DFT results

crystal	system	theory	remark	result
free-standing (110) slab of tetragonal (P42/nmc) ZrO<sub>2</sub> with 8 cation layers	indexed on a 3.6 × 3.6 × 5.2 Å cell, with 2 × (O replaced by 2 F) on each face per 26 Å² cell	HSE06 on r²SCAN+rVV10 geometries	this method missed its lab check; it may have no barrier to the lower form; only metastable; the k-mesh can miss a band edge	depth of the bulk valence band maximum below the average of the two surface vacuum levels 8.97 eV
m-Hf<sub>0.5</sub>Zr<sub>0.5</sub>O<sub>2</sub> (001) slab in vacuum (P21/c, 6 cation layers)	Hf and Zr in alternate planes, with 3 H2O taken up on each face per 27 Å² cell	r²SCAN+rVV10	the same calculation in HSE06 missed its lab check; some molecules are loosely bound and turn easily; sensitive to the arrangement of H; the k-mesh can miss a band edge	ionisation energy I from bulk E<sub>v</sub> at the face with higher E<sub>vac</sub> 5.97 eV; ionization energy from the bulk VBM at the surface with the lower vacuum level 5.73 eV